1. rhombohedral titanium aluminum nitride Ti<sub>2</sub>AlN in #166: r²SCAN shear modulus of elasticity 109 GPa, Young's modulus E 267 GPa, Poisson's ratio 0.23, theoretical density 4.31 g/cc, bulk modulus B 163 GPa, elastic anisotropy index Aᵁ 0.60 [observed: Ti2AlN (MAX 211): bulk modulus = 169 GPa (anvil cell compression); Ti2AlN (MAX phase, hexagonal, P63/mmc): shear modulus = 124 GPa, Poisson's ratio = 0.18; Ti2AlN (P63/mmc): Young's modulus = 235 GPa (ceramic, approximate; hot pressed at 1300 C, about 96% Ti2AlN with minor Ti3Al, TiN, Ti3AlN, ultrasonic); Ti2AlN (hexagonal H phase, P63/mmc): density = 4.29 g/cm³ (calculated from lattice parameters)]
2. TiMnIrGe in F-43m: r²SCAN shear modulus of elasticity 118 GPa, Young's modulus E 304 GPa, Poisson's ratio 0.29, theoretical density 11.5 g/cc, bulk modulus B 240 GPa, elastic anisotropy index Aᵁ 0.00
3. Sc4Mg3Rh in P4/mmm: r²SCAN shear modulus of elasticity 23.3 GPa, Young's modulus E 61.6 GPa, Poisson's ratio 0.32, theoretical density 3.42 g/cc, bulk modulus B 54.3 GPa, elastic anisotropy index Aᵁ 5.4
4. molybdite (MoO<sub>3</sub>): r2SCAN+rVV10 shear modulus of elasticity 49.0 GPa, Young's modulus E 116 GPa, Poisson's ratio 0.18, theoretical density 4.83 g/cc, bulk modulus B 41.1 GPa, elastic anisotropy index Aᵁ 2.8 [observed: density = 4.7 g/cm³ (rhombic)]
5. cubic bismuth rhenium oxide Bi<sub>3</sub>ReO<sub>8</sub> in #199: r²SCAN shear modulus of elasticity 22.1 GPa, Young's modulus E 56.4 GPa, Poisson's ratio 0.28, theoretical density 8.05 g/cc, bulk modulus B 41.8 GPa, elastic anisotropy index Aᵁ 0.03
6. monoclinic In<sub>3</sub>Se<sub>2</sub>Te<sub>2</sub> in #12: r2SCAN+rVV10 shear modulus of elasticity 24.3 GPa, Young's modulus E 62.0 GPa, Poisson's ratio 0.27, theoretical density 6.47 g/cc, bulk modulus B 45.7 GPa, elastic anisotropy index Aᵁ 0.45
7. tetragonal Nb<sub>2</sub>Fe intermetallic in #140: r²SCAN shear modulus of elasticity 54.0 GPa, Young's modulus E 147 GPa, Poisson's ratio 0.36, theoretical density 8.40 g/cc, bulk modulus B 178 GPa, elastic anisotropy index Aᵁ 0.08
8. cubic NbCr<sub>4</sub>Ga intermetallic in #216: r²SCAN shear modulus of elasticity 96.8 GPa, Young's modulus E 254 GPa, Poisson's ratio 0.31, theoretical density 7.84 g/cc, bulk modulus B 223 GPa, elastic anisotropy index Aᵁ 0.07